Simulation summary

vdW-DF2 run on rock-salt BaSe (Fm-3m, no. 225), at 1.5 GPa finished: electron band mass = 0.38 m_e
GLLB-SC run on low quartz (SiO2) finished: electron band mass = 0.54 m_e; vs expt.: SiO2 (amorphous): electron mass = 0.5 m_e (film, tunnelling effective mass, thermally grown thin oxide, Fowler-Nordheim tunnelling)